GW (G0W0@PBE) gives ordered Mg<sub>0.5</sub>Hg<sub>0.5</sub>Se<sub>0.5</sub>Te<sub>0.5</sub> (#25) a calculated direct band gap of 1.045 eV.
HSE06@PBE predicts that ordered Ge<sub>0.5</sub>Si<sub>0.5</sub>O<sub>2</sub> (#13) has a calculated VBM–CBM gap of 4.73 eV.